Computed values

gas-phase dissociative electron attachment e⁻ + MoCp(OH) → Mo(OH)⁻ + Cp by PBE0-D3(BJ)//ωB97X-D3(BJ) (remark: not checked against measurements) -> thermochemical onset at 0 K 3.45 eV
reaction PHF(g) + e⁻ → PH⁻(g) + F(g) by B2GP-PLYP-D3(BJ)//ωB97X-D3(BJ) (remark: not checked against measurements) -> thermochemical onset at 0 K 3.74 eV
ion-pair production in the gas phase (e + ScCl2I → ScClI⁺ + Cl⁻ + e) by CCSD(T)//ωB97X-D3(BJ) (remark: not checked against measurements) -> thermochemical onset at 0 K 8.72 eV
dissociative ionization of gas-phase IrOI by electron impact to give IrI⁺ + O + 2e⁻ by r2SCAN-D4//ωB97X-D3(BJ) (remark: not checked against measurements; a ground state's spin is unsure) -> thermochemical onset at 0 K 13.74 eV